Calculated properties

ordered ScSe<sub>0.25</sub>S<sub>0.75</sub> (No. 65) was studied in r²SCAN, where its σ<sub>abs</sub>/V for a small spherical nanoparticle in water at λ = 400–700 nm equals 45 μm²/μm³ and its σ<sub>abs</sub>/V for a small spherical nanoparticle in water at λ = 700–1350 nm equals 6.5 μm²/μm³.
Within r2SCAN+rVV10, La8As3PTe4 (R-3m) is found to have a σ<sub>abs</sub>/V for a small spherical nanoparticle in water at λ = 400–700 nm of 7.6 μm²/μm³ and a σ<sub>abs</sub>/V for a small spherical nanoparticle in water at λ = 700–1350 nm of 17 μm²/μm³.
YCoRu (Imma) was studied in r²SCAN, where its σ<sub>abs</sub>/V for a small spherical nanoparticle in water at λ = 400–700 nm equals 13 μm²/μm³ and its σ<sub>abs</sub>/V for a small spherical nanoparticle in water at λ = 700–1350 nm equals 3.5 μm²/μm³.
Ga<sub>3</sub>ZnIr<sub>4</sub>Y<sub>2</sub> (No. 115) was studied in r²SCAN, where its σ<sub>abs</sub>/V for a small spherical nanoparticle in water at λ = 400–700 nm equals 13 μm²/μm³ and its σ<sub>abs</sub>/V for a small spherical nanoparticle in water at λ = 700–1350 nm equals 4.8 μm²/μm³.
Al<sub>5</sub>CuPt<sub>6</sub> (No. 71) was studied in r²SCAN, where its σ<sub>abs</sub>/V for a small spherical nanoparticle in water at λ = 400–700 nm equals 17 μm²/μm³ and its σ<sub>abs</sub>/V for a small spherical nanoparticle in water at λ = 700–1350 nm equals 7.0 μm²/μm³.
Ga<sub>2</sub>Ag<sub>3</sub>Mg<sub>4</sub> (No. 12) was studied in r²SCAN, where its σ<sub>abs</sub>/V for a small spherical nanoparticle in water at λ = 400–700 nm equals 10 μm²/μm³ and its σ<sub>abs</sub>/V for a small spherical nanoparticle in water at λ = 700–1350 nm equals 2.4 μm²/μm³.
Mg3Pd12Sb (P4/mmm) was studied in r²SCAN, where its σ<sub>abs</sub>/V for a small spherical nanoparticle in water at λ = 400–700 nm equals 16 μm²/μm³ and its σ<sub>abs</sub>/V for a small spherical nanoparticle in water at λ = 700–1350 nm equals 4.6 μm²/μm³.
Within r²SCAN, AuY<sub>4</sub>CSb (No. 63) is found to have a σ<sub>abs</sub>/V for a small spherical nanoparticle in water at λ = 400–700 nm of 16 μm²/μm³ and a σ<sub>abs</sub>/V for a small spherical nanoparticle in water at λ = 700–1350 nm of 7.1 μm²/μm³.
Within r²SCAN, Ir<sub>2</sub>La<sub>3</sub>B<sub>2</sub>N<sub>3</sub> (No. 139) is found to have a σ<sub>abs</sub>/V for a small spherical nanoparticle in water at λ = 400–700 nm of 13 μm²/μm³ and a σ<sub>abs</sub>/V for a small spherical nanoparticle in water at λ = 700–1350 nm of 7.1 μm²/μm³.
Sn<sub>2</sub>InZn (No. 123) was studied in r²SCAN, where its σ<sub>abs</sub>/V for a small spherical nanoparticle in water at λ = 400–700 nm equals 3.6 μm²/μm³ and its σ<sub>abs</sub>/V for a small spherical nanoparticle in water at λ = 700–1350 nm equals 0.98 μm²/μm³.
Ga<sub>3</sub>Au<sub>4</sub>AgLa<sub>2</sub> (No. 115) was studied in r²SCAN, where its σ<sub>abs</sub>/V for a small spherical nanoparticle in water at λ = 400–700 nm equals 24 μm²/μm³ and its σ<sub>abs</sub>/V for a small spherical nanoparticle in water at λ = 700–1350 nm equals 5.1 μm²/μm³.
Within r²SCAN, PdCu2Al4 (I4/mmm) is found to have a σ<sub>abs</sub>/V for a small spherical nanoparticle in water at λ = 400–700 nm of 12 μm²/μm³ and a σ<sub>abs</sub>/V for a small spherical nanoparticle in water at λ = 700–1350 nm of 6.1 μm²/μm³.